When an O atom (bonded to 2 Ga and 1 Zn; 3.11 Å from the defect) at an O vacancy holding two H (charge +2; as one H on metal and a hydroxyl; the missing O was bonded to 2 In and 1 Zn; nearest metals In at 2.0 Å, Zn at 2.5 Å, Zn at 2.8 Å, Zn at 3.7 Å and Ga at 4.0 Å) in amorphous InGaZnO4 of low density (4.75 g/cm³) is calculated with LAK on r2SCAN geometries (remark: such values missed their lab check; a learned potential made the glass; includes a lasting rearrangement of the glass), the quadrupole coupling C_Q of ¹⁷O is -4.19 MHz.

When an O atom (bonded to 4 In; 3.16 Å from the defect) at an O vacancy (charge +2; the missing O was bonded to 1 In and 3 Zn; nearest metals Zn at 2.2 Å, Zn at 2.6 Å, In at 2.7 Å, Zn at 2.7 Å and Zn at 3.3 Å) in amorphous 3:1:1 indium-gallium-zinc oxide is calculated with HSE06 on r2SCAN geometries (remark: such values missed their lab check; a learned potential made the glass), the quadrupole coupling C_Q of ¹⁷O is -3.44 MHz.